Simulation summary

With r2SCAN ΔSCF on r2SCAN+rVV10 geometries, we obtain for a W atom (in F4W; bonded to 4 F, and to 2 O of the surface) of the adsorbed product of the step O-H* + O-WF5* → (O)2WF4* + HF (earlier: WF6 binds at O-H and loses F as HF) on am-InGaZnO4 with a surface OH concentration of 6.9 per nm² (surface concentration Γ = 0.86 nm⁻²) (remark: not checked against measurements; one small patch, and a learned potential made the glass; the surface is metastable, as it has a lower form; the product may have lower forms; less sure, as electrons probably drifted into a level that the hole pulls down; less sure for a transition metal in a compound) a ΔBE(W 4f7/2) vs. gas-phase WF6 (reference W bonded to 6 F) of -4.14 eV and a final-state effect on the W 4f7/2 core-electron binding energy shift from W bonded to 6 F in gaseous WF6 of -1.86 eV.

With r2SCAN ΔSCF on r2SCAN+rVV10 geometries, we obtain for a W atom (in Cl4W; bonded to 4 Cl, and to 2 O of the surface) of reacted WCl5 (split into Cl4W (on Mo and O) and Cl (on Mo)) on Mo(110) with half a monolayer of O adsorbed at three-fold hollows in a (2×1) pattern (surface concentration Γ = 0.89 nm⁻²) (remark: not checked against measurements; other products may be lower; about the mean of a spin-split line; may include a change of magnetic state; less sure for a transition metal in a compound) a work-function-corrected W 4f7/2 binding energy shift vs. W with 6 bonded F neighbours in WF6 vapour (Φ of the adsorbate-free surface added) of -8.04 eV and a final-state (FS) term of the W 4f7/2 CLS (ref. W bound to 6 F in WF6 gas, adsorbate-free surface WF added) of -4.58 eV.

With PBEsol ΔSCF on r2SCAN+rVV10 geometries, we obtain for a W atom (in Cl5W; bonded to 5 Cl, and to O of the surface) of reacted WCl6 (split into Cl5W (on Hf and O) and Cl (on Hf)) on pristine monoclinic HfO2(-111) (surface concentration Γ = 0.76 nm⁻²) (remark: not checked against measurements; other products may be lower; less sure, as electrons probably drifted into a level that the hole pulls down; less sure for a transition metal in a compound) a ΔBE(W 4f7/2) vs. gas-phase WCl6 (reference W bonded to 6 Cl) of -2.04 eV.